{"formula": "Cd3BeS2Se2", "sg": "R3m", "xc": "MS-PBEl", "energy of formation [eV per atom]": -0.60}
{"formula": "RbZn5", "sg": "P6/mmm", "xc": "PET-MAD-S 1.6 (machine-learned potential)", "energy of formation [eV per atom]": 0.05}
{"formula": "cubic Al4As3Bi", "sg": "P-43m, no. 215", "xc": "HSE06", "energy of formation [eV per atom]": -0.43}
{"formula": "SrHfN2", "sg": "P4/nmm", "xc": "PET-OMat-S (machine-learned potential)", "energy of formation [eV per atom]": -1.47}
{"formula": "orthorhombic Ca3SeTe2", "sg": "Immm, no. 71", "xc": "vdW-DF2", "energy of formation [eV per atom]": -1.88}
{"formula": "cubic As3BiGa4", "sg": "P-43m, no. 215", "xc": "LDA", "energy of formation [eV per atom]": -0.19}
{"formula": "NbPt", "sg": "Pmma", "xc": "HSE06", "energy of formation [eV per atom]": -0.75}
{"formula": "monoclinic GeHf4Si3", "sg": "Pm, no. 6", "xc": "SCAN", "remark": "doubtful: it includes the strain energy of another functional's geometry", "energy of formation [eV per atom]": -0.78}
{"formula": "monoclinic calcium peroxide (CaO2)", "sg": "C2/c, no. 15", "experiment": "CaO2 (I4/mmm): formation enthalpy -157.4 kcal/mol", "xc": "mBEEF", "energy of formation [eV per atom]": -2.24}
{"formula": "cubic MoRhTaTi", "sg": "F-43m, no. 216", "xc": "r²SCAN", "energy of formation [eV per atom]": -0.51}
{"formula": "tetragonal PdRh2Zn3", "sg": "P4/mmm, no. 123", "xc": "optPBE-vdW", "energy of formation [eV per atom]": -0.45}
{"formula": "tetragonal As2Ga4NP", "sg": "I-42m, no. 121", "xc": "rev-vdW-DF2", "remark": "doubtful: it includes the strain energy of another functional's geometry", "energy of formation [eV per atom]": -0.27}